pristine m-HfO$_2$(001), ordered monolayer of the phosphonic acid C6H2F5O3P (R-PO(OH)2 → RPO3H* + H*, R = pentafluorophenyl, H* on a surface anion), 2.53 molecules/nm², 2 per cell by BEEF-vdW on rev-vdW-DF2 geometries (remark: this kind of calculation missed its lab check; such changes were mostly too negative; the surface may rebuild to a lower form; protons moved, so the layer isn't quite the equation's product; includes a rearrangement of the surface) → ΔΦ (vacuum level shift, no band bending) -0.92 eV
amorphous multicomponent oxide with In, Ga and Zn cations in a mole ratio of 5:1:6, Zn atom (bonded to 4 O; 3.09 Å from the defect) at an O vacancy with one H 2.7 Å away (charge -1; as H on metal; the missing O was bonded to 1 In and 3 Zn; the metals nearest to the vacant site are Zn at 1.6 Å, Zn at 1.8 Å, In at 2.0 Å, Zn at 2.2 Å and Zn at 3.1 Å) by r2SCAN meta-GGA (remark: such values missed their lab check; a learned potential made the glass; it may ionize in a larger cell; metals trap two of the electrons, and in HSE06 such forms are almost never as stable as charge +1) → ⁶⁷Zn quadrupole coupling C_Q (eQV_zz/h) -16.9 MHz, asymmetry η$_Q$ of the quadrupole coupling tensor 0.57
Ti(OiPr)4 adsorbed on bare wurtzite ZnO(10-10), molecular adsorption, coverage 0.54 nm⁻² by rev-vdW-DF2//r²SCAN+rVV10 (remark: not checked against measurements) → adsorption energy, defined as E(adsorbate/surface) − E(surface) − E(free adsorbate) -3.00 eV
Al(C2H5)3 adsorbed on Al/Sc-terminated Al3Sc(111) precovered with 5.2 I per nm², 1.16 nm² cell by RPBE//rev-vdW-DF2 (remark: the same calculation in rev-vdW-DF2 missed its lab check on clean surfaces; it binds differently on the clean surface) → weakening of adsorption relative to the clean surface (positive if weaker) 0.46 eV
diamond (C), point defect Pd$_{\mathrm{C}}$, net magnetization 3 μB (q = -1), 2 μB (q = -2) by HSE06 hybrid DFT (remark: such energies were too low in their lab check) → vertical defect-to-conduction-band transition energy, initial charge -2 0.38 eV, vertical photoluminescence energy for hole capture at charge -2 4.92 eV
Cl adsorbed on clean ZrN(100), coverage 19.1 nm⁻², removal of one surface atom as ZrCl4(g), cell area 0.84 nm² by r²SCAN+rVV10 (remark: not checked against measurements; a rebuilt layer, which a real surface needn't reach; an upper bound; its electronic state is in doubt; the slab may be too thin) → removal energy of the most easily removed site found, with surface species providing any ligands 8.31 eV
InGaZnO$_4$:Hf (R3m) at a doping concentration of 4.9×10²⁰ cm⁻³ (4% of In replaced), layered host with Ga and Zn in separate planes, neutral periodic dopants, undoped r2SCAN lattice kept, Wyckoff site symmetry 3m, no SOC by r2SCAN meta-GGA (remark: not checked against measurements; another form is close in energy, and other methods may prefer it) → E$_F$ − E$_C$ (rigid-band approximation, undoped host at the same electron concentration) 0.788 eV, DOS(E$_F$) of the pristine host under equivalent rigid-band electron doping 1.1e+21 per eV per cm³
transition state for gas-phase oxidative addition of PH$_3$ to Rh(CH$_2$CHCH$_2$)(CO)$_2$ to give RhH(CH$_2$CHCH$_2$)(PH$_2$)(CO)$_2$, on the singlet surface by ωB97X-D3(BJ) → P-H distance (breaking bond) 1.50 Å, MBO of the breaking P–H bond 0.74, r(Rh–P) for the bond being formed 2.61 Å, Mayer bond order of the forming Rh-P bond 0.39, r(Rh–H) for the bond being formed 1.86 Å, Mayer bond order of the forming Rh-H bond 0.24
ZrB$_2$ in P6/mmm, La diffusing by the vacancy mechanism, substitutional on the Zr site, paired with V_Zr by RPBE on r²SCAN geometries (remark: not checked against measurements; activation energies built on it missed their lab check) → in-plane migration barrier, (001) plane 5.65 eV, E$_m$ (3D), upper bound 8.69 eV, E$_{saddle}$,max (solute hops) − E$_{min}$ (solute–vacancy pair) 3.19 eV
glassy In$_2$O$_3$, In atom (neighbours O at 2.10, 2.10, 2.31, 2.32 and 2.48 Å; H at 1.85 Å; nearest metal In at 3.25 Å; 1.85 Å from the defect) at an O vacancy holding one H (charge +1; as H on metal; the missing O was bonded to 4 In; nearest metals In at 2.3 Å, In at 2.4 Å, In at 2.5 Å, In at 2.5 Å and In at 3.0 Å) by HSE06 on r²SCAN geometries (remark: such values missed their lab check, which had only other elements; a learned potential made the glass; the sign means little, as η is near 1) → ¹¹⁵In nuclear quadrupole coupling constant (C_Q) 274 MHz, asymmetry η$_Q$ of the quadrupole coupling tensor 0.93
an extra Ir atom in borosilicate glass with four B to 15 Si, charge 0, mean over cells by PBEsol on r²SCAN geometries (remark: not checked against measurements; the glass is a bond-switching model) → E$_m$ (10 Å, from lowest-energy site) 1.90 eV
interstitial H in amorphous In-Ga-Sn-O with an In:Ga:Sn atomic ratio of 1:1:1 by HISS (remark: a learned potential made the glass; not checked against measurements; some of its traps are shallow in r2SCAN, and may ionise in a larger cell) → σ of ε(+1/-1) over sites 0.28 eV, standard deviation of the (+1/-1) charge transition level over sites, after any downhill hop in each charge state 0.28 eV
the reaction AlH(CH3)2* → AlH(CH3)* + CH3* on Al/Ir-terminated IrAl(110) precovered with 7.8 CH3 per nm², 1.02 nm² cell by RPBE//rev-vdW-DF2 (remark: the saddle has no imaginary mode on a rigid slab; the surface itself rearranges; the layer rearranges into a higher form than its reference, and a lower one may exist; any barrier to entering the layer is left out) → transition-state energy relative to the gas-phase reactant 2.78 eV
Zn2 cluster on Ag(111), without surface reaction by DFT (PBEsol) (remark: the same calculation in r2SCAN+rVV10 missed its lab check) → energy of the heaped or upright form relative to the flat-lying form 0.68 eV
amorphous In-Zn oxide (In:Zn = 1:3), 54 Zn atoms, defect-free, quenched sample 6 by r2SCAN meta-GGA (remark: not checked against measurements; a learned potential made the glass) → mean Zn 1s core-level binding-energy shift in the initial-state approximation for the 49 sites bonded to 4 O, with respect to the mean of all Zn sites -0.04 eV, mean Zn 1s core-level binding-energy shift in the initial-state approximation for the 3 sites bonded to 5 O, with respect to the mean of all Zn sites 0.06 eV
bare ($\bar{1}$11) surface of monoclinic ZrO$_2$, C atom (bonded to 3 H and C; one of 4 alike) of intact adsorbed Si(OEt)4, θ = 0.75 nm⁻² by r²SCAN on r²SCAN+rVV10 geometries → Bader atomic charge q(C) in the electronic ground state 0.05 e, QTAIM charge of C in the presence of the core hole, including the hole's charge -1.08 e, increase in the adsorbate's Bader electron population with the core hole (an overestimate of the charge transfer) 0.11, spread of initial-state C 1s binding-energy shifts over like sites (maximum minus minimum) 0.14 eV